optB88-vdW//rev-vdW-DF2 predicts that the reaction MoCp2* + H* → Mo(Cp)* + CpH* on Mo(111) (remark: the same calculation in rev-vdW-DF2 missed its lab check; the saddle is only one stage's, and another may be higher; DFT didn't follow the whole path) has a transition-state energy relative to the separately adsorbed reactants of 1.42 eV.
RPBE//rev-vdW-DF2 predicts that the reaction Ru(CH2CHCHCH2)(PhEt)* + O* → Ru(PhEt)* + CH2CHCHCH2O* on Ru(10-15) (PhEt: ethylbenzene) (remark: only an estimate, as no saddle converged) has a transition-state energy relative to the separately adsorbed reactants of 1.11 eV.